{"compound": "rhombohedral BaPdAg2", "space_group": "R-3m", "system": "(10-10) surface, 8.0 Å film", "method": "HSE06 hybrid DFT", "density of states within about 0.2 eV of the Fermi level [states/eV per atom]": 0.290}
{"compound": "tetragonal LaIr2Ge2", "space_group": "P4/nmm", "method": "OFR2", "density of states within about 0.2 eV of the Fermi level [states/eV per atom]": 0.559}
{"compound": "rhombohedral In2AuCoSb2", "space_group": "R-3m", "system": "(11-20) surface, 8.9 Å film", "method": "r²SCAN+rVV10", "density of states within about 0.2 eV of the Fermi level [states/eV per atom]": 0.519}
{"compound": "Zr5Cu2Al", "space_group": "I4/mmm", "system": "(100) surface, 6.4 Å film", "method": "DFT (PBEsol)", "density of states within about 0.2 eV of the Fermi level [states/eV per atom]": 1.153}
{"compound": "rhombohedral V2CGe", "space_group": "R3m", "system": "(11-20) surface, 4.4 Å film", "method": "r2SCAN meta-GGA", "density of states within about 0.2 eV of the Fermi level [states/eV per atom]": 0.595}
{"compound": "Rh2CoAl", "space_group": "Fm-3m", "system": "(110) surface, 6.3 Å film", "method": "HSE06 hybrid DFT", "density of states within about 0.2 eV of the Fermi level [states/eV per atom]": 0.182, "spin polarisation near the Fermi level [%]": -17.59, "largest spin moment on one atom [μB]": 2.584}
{"compound": "MgFe4Rh5", "space_group": "P4/mmm", "system": "(110) surface, 8.4 Å film", "method": "DFT-LDA", "density of states within about 0.2 eV of the Fermi level [states/eV per atom]": 0.886, "spin polarisation near the Fermi level [%]": -18.82, "largest spin moment on one atom [μB]": 3.149}
{"compound": "rhombohedral La2BiTe", "space_group": "R-3m", "system": "(11-20) surface, 9.2 Å film", "method": "optB88-vdW", "density of states within about 0.2 eV of the Fermi level [states/eV per atom]": 0.582}
{"compound": "Mg3La3PdIn2", "system": "(10-10)-oriented film, about 13 Å thick (on the ordered crystal's own axes), with Ga for the outermost In", "method": "HSE06 hybrid DFT", "density of states within about 0.2 eV of the Fermi level [states/eV per atom]": 0.768}
{"compound": "Y2Cu2O5", "space_group": "C2/m", "system": "(100) surface, 5.7 Å film", "method": "HSE06 hybrid DFT", "density of states within about 0.2 eV of the Fermi level [states/eV per atom]": 0.211}
{"compound": "tetragonal Sc5Si3", "space_group": "I4/mcm", "system": "(101) surface, 4.8 Å film", "method": "DFT (PBEsol)", "density of states within about 0.2 eV of the Fermi level [states/eV per atom]": 1.301}
{"compound": "rhombohedral IrPd2Sn4", "space_group": "R-3m", "method": "r²SCAN+SOC", "density of states within about 0.2 eV of the Fermi level [states/eV per atom]": 0.332}
{"compound": "TiNb2", "space_group": "I4/mmm", "system": "(101) surface, 12.4 Å film", "method": "r²SCAN+SOC", "density of states within about 0.2 eV of the Fermi level [states/eV per atom]": 1.157}
{"compound": "orthorhombic TiNi2Cu", "space_group": "Pmmn", "system": "(100) surface, 8.3 Å film", "method": "AM05", "density of states within about 0.2 eV of the Fermi level [states/eV per atom]": 0.654}
{"compound": "tetragonal Zr2Ti2CrN5", "space_group": "I4/mmm", "system": "(110) surface, 8.7 Å film", "method": "rMS-RPBEl", "density of states within about 0.2 eV of the Fermi level [states/eV per atom]": 0.352, "spin polarisation near the Fermi level [%]": -11.22, "largest spin moment on one atom [μB]": 3.424}
{"compound": "Nb3Si2", "space_group": "P4/mbm", "system": "(100) surface, 16.8 Å film", "method": "DFT (PBEsol)", "density of states within about 0.2 eV of the Fermi level [states/eV per atom]": 0.660}